HSE06 hybrid DFT run on LiNbO3-type MgTiO₃ (R3c), -1% biaxial strain in the (0001) plane finished: computed band gap = 5.2 eV; vs experiment: unstrained MgTiO3 (R-3): band gap = 3.7 eV (298 K)
r2SCAN0 run on Zn₄HgSeTe₄ (P1) finished: computed band gap = 2.5 eV
TASK run on Cs₂PtBi₂ (Cmcm) finished: computed band gap = 1.3 eV
r2SCAN meta-GGA run on La₄Pb₃ (R3̄) (remark: doubtful) finished: computed band gap = 0.0 eV